With GGA-PBEsol, we obtain for Ti_Ir× in TiIrO4 in Pmn2_1 (48-atom supercell, referenced to the pure elements) a formation energy of -6.67 eV.
Calculations on In_Al× in In5AlAs6 in P-1 (48-atom supercell, referenced to the pure elements) with HSE (remark: doubtful: it includes the strain energy of another functional's geometry) yield a formation energy of 0.23 eV.
With MS2, we obtain for V_Ge× (next to 3 Ni and 6 Ti) in TiNiGe in P31m (27-atom supercell, referenced to the pure elements) (remark: doubtful: it includes the strain energy of another functional's geometry) a formation energy of 3.70 eV.
Calculations on V_Br× in Cs2PtCl2Br2 in Pmm2 (28-atom supercell, referenced to the pure elements) with GGA-PBEsol yield a formation energy of 2.74 eV.